Computed values

We ran ωB97M-V//ωB97X-D3(BJ) on the gas-phase ion-pair formation e⁻ + V(SMe)4 → V(SMe)3⁺ (rearranged) + SMe⁻ + e⁻ (remark: not checked against measurements) and found that its thermochemical threshold energy at 0 K is 8.00 eV. We ran hybrid DFT (HSE06) on an O vacancy near the SiO2/4H-SiC(1-100) interface (1.3 Å into the amorphous SiO2 from interface 1, at a site bonded to 2 Si, Fermi level at the VBM of 4H-SiC, against O2 molecules) (remark: one site in one model; its rebonding leaves an atom further out short of a bond; not converged with the cell's size; not checked against measurements) and found that its formation energy (charge +2) is 5.31 eV. When the reaction Ir(EtCp)(CO)2* → Ir(cyclo[C(CHCH3)CHCHCHCH])(CO)2* + H* on Ir(111) is calculated with harmonic transition-state theory on r²SCAN+rVV10//rev-vdW-DF2 (remark: the same calculation in rev-vdW-DF2 missed its lab check on barriers; an adsorbate's ring lies on the surface, and has nearly left its metal), the log10 of the forward rate constant in s⁻¹ (200 °C) is 8.2, the log10 of the forward rate constant in s⁻¹ (300 °C) is 9.1, the log10 of the forward rate constant in s⁻¹ (400 °C) is 9.7 and the log10 of the backward rate constant in s⁻¹ (300 °C, per site at unit coverages) is 1.2. When an O atom (bonded to 1 Ga and 2 Zn; 3.76 Å from the defect) at an O vacancy (charge +2; the missing O was bonded to 4 Zn; nearest metals Zn at 1.9 Å, Zn at 2.0 Å, Zn at 2.3 Å, Zn at 2.4 Å and Ga at 2.9 Å) in amorphous gallium-zinc oxide (1:5 Ga:Zn) is calculated with LAK on r²SCAN geometries (remark: such values missed their lab check; a learned potential made the glass), the quadrupole coupling C_Q of ¹⁷O is 3.34 MHz.